compound; system; functional; remark; outward kinetic energy left to the Ge once it has escaped (estimated after a recoil of 11.08 eV) [eV]; outward kinetic energy left to the Ge once it has escaped (estimated after a recoil of 11.69 eV) [eV]
clean Ge(100)-p(2×2) with buckled dimers; recoil ejection of Ge from the surface, Ge recoil launched 50° from the outward surface normal at a random unobstructed azimuth, the Ge being outermost with 3 Ge-Ge bonds to the surface, 1.28 nm² simulation cell, 0 K; r2SCAN molecular dynamics; not checked against measurements; 0.19; 0.50